First-principles data

Ti2Ga5Ge (space group P4/mmm) / r²SCAN / net magnetic moment: 0.00 μB per atom
Hg2ZnBr2Cl2 (space group C2) / r²SCAN+rVV10 / net magnetic moment: 0.00 μB per atom
Cu16PbSi7O24 (space group #6) / B3LYP / net magnetic moment: 0.00 μB per atom
SnRhCl5 (space group #19) / r²SCAN / net magnetic moment: 0.00 μB per atom
VCsF3 (space group #194) / r²SCAN+U / net magnetic moment: 0.00 μB per atom
Sn3Fe12KSb3 (space group #189) / r²SCAN / net magnetic moment: 1.65 μB per atom
TiNiBi4PbBaSi12O36 (space group #143) / r²SCAN / net magnetic moment: 0.00 μB per atom
SnTe (space group #40) / r²SCAN+rVV10 / net magnetic moment: 0.00 μB per atom